DFT results

| Crystal | Case | Method | Remark | ¹⁷O quadrupole coupling constant (C_Q) [MHz] |
|---|---|---|---|---|
| amorphous InGaZnO_x (In/Ga/Zn molar ratio 1/3/2) | O atom (bonded to 1 In, 1 Ga and 1 Zn; 3.93 Å from the defect) at interstitial H (charge +1; as a hydroxyl; nearest metals Ga at 2.4 Å, Zn at 2.5 Å, Zn at 2.8 Å, Zn at 2.9 Å and Zn at 2.9 Å) | LAK on r2SCAN geometries | such values missed their lab check; a learned potential made the glass | 4.60 |